| Compound | System | Functional | Remark | Result |
|---|---|---|---|---|
| the gas-phase reaction P(NEtMe)3 → P(NHMe)(NEtMe)2 + C2H4 | - | PBE0-D3(BJ) | not checked against measurements | heat of reaction at 298 K (ΔH, negative if exothermic) 89.1 kJ/mol; ΔS_rxn at 298 K and 1 bar 168 J/(mol K) |
| H loss from SiHCl2* to give SiCl2* and H* on the Si-terminated (210) facet of TiSi (axis convention b < c < a) | - | optB88-vdW//rev-vdW-DF2 | not checked against measurements | energy change of the surface reaction, each species adsorbed on its own 0.19 eV |
| gaseous AlC5H12N in the saturated vapor over solid Al2(C5H10N)2H4 (C5H10N has SMILES C1CC[N-]CC1) | molecular crystal, SG P21/c, 2 f.u./primitive cell | PBE0-D4//rev-vdW-DF2 | the same calculation in rev-vdW-DF2 missed its lab check on differences between like compounds; melting and decomposition are ignored; this method overstates metal-organics' vapor pressures, on average over tenfold; a very soft mode may overstate the entropy and pressure | mole fraction at the temperature giving a vapor pressure of 1 Torr 1.8e-12 |
| HfO2 (polar orthorhombic Pca2₁) doped with Be on 3.12% of the cation sublattice and charge-balanced by vacancies on 1.56% of O sites | stress-free, single Hf31BeO63 special quasirandom structure, collective polarization reversal through the Pbcm intermediate with oxygen crossing the cation planes | PBEsol | not checked against measurements | polarisation switching barrier 167.0 meV per formula unit; ΔE between final and initial polarization states, E_final − E_initial, with dopants kept on their original sites 12.9 meV per formula unit; P_sp (half the switching charge along c) 70.1 μC/cm2 |